rhombohedral BaPbF6 (R-3m) by DFT (r2SCAN) -> net magnetic moment 0.0 μB per atom
monoclinic MgTeO4 (P2_1/c) by hybrid DFT (HSE06) -> net magnetic moment 0.0 μB per atom
bcc Au by DFT (r2SCAN) -> net magnetic moment 0.0 μB per atom
monoclinic CuIn5Te8 (C2) by r2SCAN+rVV10 -> net magnetic moment 0.0 μB per atom
monoclinic Zr2Fe2Ge2C (C2/m) by DFT (r2SCAN) -> net magnetic moment 0.0 μB per atom
monoclinic Pb16Zn4Ti4Nb7AsO48 (Cm) by DFT (r2SCAN) -> net magnetic moment 0.0 μB per atom
YInTe3 (Cmc21) by r2SCAN+rVV10 -> net magnetic moment 0.0 μB per atom
Sc5Ge2Te2 (Cmce) by r2SCAN+rVV10 (remark: the magnetic order is undecided) -> net magnetic moment 0.2 μB per atom
trigonal CeCrSbO6 (P-31c) by r2SCAN+U -> net magnetic moment 0.0 μB per atom
monoclinic Ti3V3Ge5 (C2/m) by DFT (r2SCAN) -> net magnetic moment 0.0 μB per atom
orthorhombic ordered Ba0.5Sr0.5ZrO3 (Cmmm) by DFT (r2SCAN) -> net magnetic moment 0.0 μB per atom
orthorhombic Al4As2O9 (Pbam) by DFT (r2SCAN) -> net magnetic moment 0.0 μB per atom
hexagonal ordered W0.875Mo0.125S2 (P-6m2) by HSE06+D3 -> net magnetic moment 0.0 μB per atom
orthorhombic RhPdSn (Pnma) by DFT (r2SCAN) -> net magnetic moment 0.0 μB per atom
alpha-SnO (P4/nmm) by hybrid DFT (HSE06) -> net magnetic moment 0.0 μB per atom
Co4Pd3 (I4/mmm) by DFT (r2SCAN) -> net magnetic moment 1.2 μB per atom
Pd8Si2P (C2/m) by DFT (r2SCAN) -> net magnetic moment 0.0 μB per atom
beta-Ca2SiO4 by r2SCAN+rVV10 -> net magnetic moment 0.0 μB per atom
hexagonal Zr4GaC2 (P6_3/mmc) by DFT (r2SCAN) -> net magnetic moment 0.0 μB per atom
hexagonal Mn3Ni (P6_3/mmc) by DFT (r2SCAN) -> net magnetic moment 0.9 μB per atom
monoclinic Sn8Si(SCN)7NSF8 (Cm) by HSE06+D3 -> net magnetic moment 0.0 μB per atom
Pt2Ag3 (R-3m) by DFT (r2SCAN) -> net magnetic moment 0.0 μB per atom
triclinic ordered In0.125Ga0.875TiF6 (P-1) by r2SCAN+U (remark: the magnetic order is undecided) -> net magnetic moment 0.1 μB per atom
monoclinic Mg15WSi16O48 (Cm) by DFT (r2SCAN) -> net magnetic moment 0.0 μB per atom